Crystal & Theory & Remark & Static dielectric constant \\
\hline
B₄₁N₁₉H₄₀ glass (at.%, ρ = 2.139 g/cm³) & r2SCAN & a learned potential made the glass & 7.42 \\
non-crystalline HfO$_2$-SiO$_2$-Nb$_2$O$_5$-Ta$_2$O$_5$ (19.1 mol% SiO$_2$, 8.4 mol% Nb$_2$O$_5$ and 3.9 mol% Ta$_2$O$_5$, balance HfO$_2$) & r2SCAN & a learned potential made the glass & 16.2 \\
(SiO₂)₀.₅₉₆(CaO)₀.₃₄(Y₂O₃)₀.₀₆₄ glass & r2SCAN & a learned potential made the glass & 8.95 \\
amorphous Ge12Si8Te80 & r2SCAN & a learned potential made the glass & 24.0 \\
(SiO₂)₀.₅₃₈(SrO)₀.₂₁₅(CaO)₀.₁₇₂(Y₂O₃)₀.₀₇₅ glass & r2SCAN & a learned potential made the glass & 9.53 \\
Ge₁₁Te₅Se₈₄ glass & r2SCAN & a learned potential made the glass & 8.77 \\
(Al₂O₃)₀.₂₈₇(HfO₂)₀.₃₀₈(ZrO₂)₀.₂₉₄(Sc₂O₃)₀.₁₁₂ glass & r2SCAN & a learned potential made the glass & 16.4 \\
Si₀.₇₅Al₀.₁₉B₀.₀₆O₁.₆₅₉N₀.₁₄₄ glass & r2SCAN & a learned potential made the glass & 4.84 \\